{"formula": "cubic LiBr(100) on orthorhombic Na₃AgO₂(001)", "xc": "r²SCAN+rVV10", "work of separation [J/m²]": 0.603, "shortest distance across [Å]": 1.91, "interface dipole [eV]": 2.74}
{"formula": "monolayer PtSe2 on AuIn2(111)", "xc": "r²SCAN+rVV10 with HSE06 band edges", "remark": "this method failed a lab check: a barrier's change between two contacts, against spectra", "electron barrier [eV]": 0.788, "hole barrier [eV]": 0.953}
{"formula": "Fm-3m ScSe(100) on Fm-3m K2S(110), fit 2", "xc": "r²SCAN+rVV10", "remark": "this method failed a lab check: work of separation", "work of separation [J/m²]": 0.434}
{"formula": "RbC₉", "sg": "P6/mmm, No. 191", "xc": "r²SCAN", "density [g/cm³]": 2.33, "energy above competing phases [meV/atom]": 18, "cohesive energy [eV/atom]": 6.96, "states at Fermi level [per eV per atom]": 0.26}
{"formula": "cubic KMgF₃(110)/cubic MgAl₂O₄(110) heterojunction, lattice match 2", "xc": "r²SCAN+rVV10 with HSE06 band edges", "valence offset (film less substrate) [eV]": -2.64, "conduction offset (film less substrate) [eV]": -0.115}
{"formula": "antifluorite Na₂O(110) on cubic Cu₃NbS₄(110)", "xc": "r²SCAN+rVV10", "work of separation [J/m²]": 1.07, "shortest distance across [Å]": 1.80, "interface dipole [eV]": -3.00}
{"formula": "rhombohedral YOF(0001) on tetragonal Bi₂O₂Se(112), lattice match 2", "xc": "r²SCAN+rVV10", "work of separation [J/m²]": 0.387, "shortest distance across [Å]": 2.48, "interface dipole [eV]": -0.0294}
{"formula": "IrRu₂Nb₂", "sg": "I4/mmm, No. 139", "xc": "r²SCAN", "volume [Å³ per atom]": 15.4}
{"formula": "fluorite-type PtIn₂(111) on cubic ZnSe(110)", "xc": "r²SCAN+rVV10", "shortest distance across [Å]": 2.56, "interface dipole [eV]": -0.773}
{"formula": "cubic ZnSe(110)/rhombohedral SrCN₂(011̄2) heterojunction", "xc": "r²SCAN+rVV10 with HSE06 band edges", "valence offset (film less substrate) [eV]": 1.53, "conduction offset (film less substrate) [eV]": -0.540}
{"formula": "NiAs-type VTe", "xc": "r²SCAN+rVV10", "density [g/cm³]": 6.58, "energy above competing phases [meV/atom]": -61, "cohesive energy [eV/atom]": 4.35}
{"formula": "AlBeCuSi₂S₇", "sg": "P3₁, No. 144", "xc": "r²SCAN", "volume [Å³ per atom]": 21.3}
{"formula": "cubic BaF₂(110)/antiperovskite Sr₃BiN(110) heterojunction", "xc": "r²SCAN+rVV10 with HSE06 band edges", "valence offset (film less substrate) [eV]": -7.05, "conduction offset (film less substrate) [eV]": 1.06}
{"formula": "RhPtBe4", "sg": "F222", "xc": "revTPSS", "density [g/cm³]": 9.19, "states at Fermi level [per eV per atom]": 0.24}
{"formula": "hexagonal ZrO", "case": "partner: Pt(111), face: (1 0 1)", "xc": "r²SCAN+rVV10", "work of adhesion to Pt(111) by r2SCAN+rVV10 [J/m²]": 4.07, "wetting ratio with Pt(111) by r2SCAN+rVV10": 0.96, "energy of the interface with Pt(111) by r2SCAN+rVV10 [J/m²]": -0.02}
{"formula": "P4132 Ta3Al2C(100) on P2/c InNbO4(010)", "xc": "r²SCAN+rVV10", "shortest distance across [Å]": 1.84, "interface dipole [eV]": 0.444}